Calculated properties

Calculations on Be4 Fe1 Ti1 (space group P63mc) with DFT-r2SCAN yield a calculated minimum direct band gap of 0.41 eV.
Calculations on Ge1 In1 N3 Zn1 (space group P21) with DFT-r2SCAN yield a calculated minimum direct band gap of 0.83 eV.
Calculations on B2 N6 Si3 (space group R-3c) with DFT-HSE06 yield a calculated minimum direct band gap of 2.75 eV.
Calculations on double perovskite Sr2AlTaO6 (space group Fm-3m) with DFT-HSE06 yield a calculated minimum direct band gap of 5.23 eV and a calculated fundamental gap including spin–orbit effects of 5.13 eV.
With DFT-HSE06, we obtain for Ba1 Cu1 O2 (space group Cmcm) a calculated minimum direct band gap of 3.13 eV, a density of 5.38 g/cm3 and a signed distance to the hull of all other phases (positive above) of 11 meV/atom.
Calculations on C1 F1 Mg1 Sc1 (space group P63mc) with DFT-HSE06 yield a calculated minimum direct band gap of 2.79 eV.
Calculations on KTlBiF6 (space group Pc) with DFT-HSE06 yield a calculated minimum direct band gap of 3.28 eV and a calculated fundamental gap including spin–orbit effects of 3.25 eV.
Calculations on Bi2 O7 Se1 (space group P21) with DFT-HSE06 yield a calculated minimum direct band gap of 1.84 eV.